Simulation summary

Crystal	Space group	Method	Remark	ΔE_mix vs. C2/m In2Se5 and C2/m In2S5 [meV per atom]
In2Se3S2	Cm	DFT-LDA	doubtful: it includes the strain energy of another functional's geometry	17.29
monoclinic In2Se2S3	C2/m	MS-PBEl	doubtful: it includes the strain energy of another functional's geometry	-2.567